[r2SCAN meta-GGA] Sc4IrPd2Sn [R-3m]: unscreened free-electron (Drude) plasma energy = 4.04 eV, smallest principal Drude plasma energy ħω_p = 3.34 eV, lowest plasmon energy = 12.97 eV, −ε1/ε2 at 633 nm = 0.18, total solar absorptance of an opaque surface = 44 %, daylight transmission at 10 nm thickness = 41 %
[r2SCAN meta-GGA] YPdSn3 [Cmmm]: unscreened free-electron (Drude) plasma energy = 3.92 eV, smallest principal Drude plasma energy ħω_p = 2.08 eV, lowest plasmon energy = 12.94 eV, total solar absorptance of an opaque surface = 41 %, daylight transmission at 10 nm thickness = 19 %, bandwidth of hyperbolic dispersion = 0.00 eV
[r2SCAN meta-GGA] Mg3CuAu12 [P4/mmm]: unscreened free-electron (Drude) plasma energy = 7.54 eV, smallest principal Drude plasma energy ħω_p = 7.24 eV, −ε1/ε2 at 633 nm = 2.3, total solar absorptance of an opaque surface = 21 %, daylight transmission at 10 nm thickness = 47 %, bandwidth of hyperbolic dispersion = 0.00 eV
[r2SCAN meta-GGA] MgCu2Si2 [I4/mmm]: unscreened free-electron (Drude) plasma energy = 6.45 eV, smallest principal Drude plasma energy ħω_p = 6.32 eV, lowest plasmon energy = 16.85 eV, total solar absorptance of an opaque surface = 40 %, daylight transmission at 10 nm thickness = 28 %, bandwidth of hyperbolic dispersion = 0.00 eV
[r2SCAN meta-GGA] Ba3Ag2Au [Cmmm]: unscreened free-electron (Drude) plasma energy = 4.46 eV, smallest principal Drude plasma energy ħω_p = 4.41 eV, lowest plasmon energy = 8.81 eV, total solar absorptance of an opaque surface = 49 %, daylight transmission at 10 nm thickness = 45 %, bandwidth of hyperbolic dispersion = 0.00 eV
[r2SCAN meta-GGA] Ni2HfGa [P6_3/mmc]: unscreened free-electron (Drude) plasma energy = 4.54 eV, smallest principal Drude plasma energy ħω_p = 3.41 eV, lowest plasmon energy = 14.87 eV, total solar absorptance of an opaque surface = 48 %, daylight transmission at 10 nm thickness = 33 %, bandwidth of hyperbolic dispersion = 0.00 eV
[r2SCAN meta-GGA] Ba2MgAu3Zn4 [P-4m2]: unscreened free-electron (Drude) plasma energy = 4.62 eV, smallest principal Drude plasma energy ħω_p = 3.36 eV, lowest plasmon energy = 7.43 eV, −ε1/ε2 at 633 nm = 0.89, total solar absorptance of an opaque surface = 31 %, daylight transmission at 10 nm thickness = 35 %
[r2SCAN meta-GGA] Tl8Bi [I4/mmm]: unscreened free-electron (Drude) plasma energy = 5.76 eV, smallest principal Drude plasma energy ħω_p = 5.55 eV, lowest plasmon energy = 10.30 eV, −ε1/ε2 at 633 nm = 0.86, total solar absorptance of an opaque surface = 23 %, daylight transmission at 10 nm thickness = 21 %
[r2SCAN meta-GGA] Heusler Ru2TiGa: unscreened free-electron (Drude) plasma energy = 4.64 eV, lowest plasmon energy = 10.23 eV, total solar absorptance of an opaque surface = 47 %, daylight transmission at 10 nm thickness = 17 %, average imaginary part of the interband relative permittivity (800–2500 nm) = 14
[r2SCAN meta-GGA] CaPdCuGe2 [I-4m2]: unscreened free-electron (Drude) plasma energy = 5.74 eV, smallest principal Drude plasma energy ħω_p = 5.33 eV, lowest plasmon energy = 14.08 eV, −ε1/ε2 at 633 nm = 0.40, total solar absorptance of an opaque surface = 40 %, daylight transmission at 10 nm thickness = 50 %
[r2SCAN meta-GGA] NbPdAs2 [Pnma]: unscreened free-electron (Drude) plasma energy = 3.01 eV, smallest principal Drude plasma energy ħω_p = 2.43 eV, lowest plasmon energy = 19.66 eV, total solar absorptance of an opaque surface = 46 %, daylight transmission at 10 nm thickness = 24 %, bandwidth of hyperbolic dispersion = 0.00 eV
[r2SCAN meta-GGA] Ca2Zn5In [Cmcm]: unscreened free-electron (Drude) plasma energy = 4.21 eV, smallest principal Drude plasma energy ħω_p = 3.17 eV, lowest plasmon energy = 11.54 eV, −ε1/ε2 at 633 nm = 0.73, total solar absorptance of an opaque surface = 29 %, daylight transmission at 10 nm thickness = 31 %
[r2SCAN meta-GGA] Y2Rh5Zn2In [P4/mbm]: unscreened free-electron (Drude) plasma energy = 4.20 eV, smallest principal Drude plasma energy ħω_p = 3.15 eV, lowest plasmon energy = 11.70 eV, −ε1/ε2 at 633 nm = 0.33, total solar absorptance of an opaque surface = 41 %, daylight transmission at 10 nm thickness = 31 %
[r2SCAN meta-GGA] Zr2NiAs [P21/m]: unscreened free-electron (Drude) plasma energy = 2.97 eV, smallest principal Drude plasma energy ħω_p = 1.90 eV, lowest plasmon energy = 17.71 eV, total solar absorptance of an opaque surface = 49 %, daylight transmission at 10 nm thickness = 32 %, bandwidth of hyperbolic dispersion = 0.00 eV
[r2SCAN meta-GGA] CaNiRhSi2 [I-4m2]: unscreened free-electron (Drude) plasma energy = 4.41 eV, smallest principal Drude plasma energy ħω_p = 4.33 eV, lowest plasmon energy = 16.43 eV, −ε1/ε2 at 633 nm = 0.32, total solar absorptance of an opaque surface = 41 %, daylight transmission at 10 nm thickness = 38 %
[r2SCAN meta-GGA] Ag2Au2In [C2/m]: unscreened free-electron (Drude) plasma energy = 7.45 eV, smallest principal Drude plasma energy ħω_p = 6.98 eV, −ε1/ε2 at 633 nm = 1.5, total solar absorptance of an opaque surface = 18 %, daylight transmission at 10 nm thickness = 32 %, bandwidth of hyperbolic dispersion = 0.00 eV